Computed values

HSE06 gives the Ga_Si–V_C pair in 4H-SiC (P6₃mc, No. 186) (charge-state-specific ground-state geometry) (remark: not checked against measurements) a relaxation volume in charge state -1 with the Fermi level at the valence band maximum of 1.5 Å^3, a relaxation volume at charge -1, Fermi level at the bottom of the conduction band of 1.1 Å^3, a sensitivity of the defect formation energy to biaxial tensile strain in the (001) plane, charge state -1, electron chemical potential at the VBM of 21 meV/%, a minimum ∂E_form/∂ε over orientations, uniaxial tension along [100] with lateral relaxation, charge state -1, Fermi level at Ev of -61 meV/% and a formation energy change per unit tensile strain under [100] uniaxial stress, highest value over orientations, q = -1, EF at the valence band maximum of 81 meV/%. r2SCAN gives the F_O–Sr_Hf pair in monoclinic HfO₂ (P2₁/c, No. 14) (charge-state-specific ground-state geometry) (remark: not checked against measurements) a relaxation volume in charge state -1 with the Fermi level at the valence band maximum of 13.7 Å^3, a relaxation volume at charge -1, Fermi level at the bottom of the conduction band of 12.9 Å^3, a sensitivity of the defect formation energy to biaxial tensile strain in the (001) plane, charge state -1, electron chemical potential at the VBM of -245 meV/% and a slope of defect formation energy vs. tensile strain, uniaxial stress along [100], charge -1, Fermi level at the valence band edge of -124 meV/%.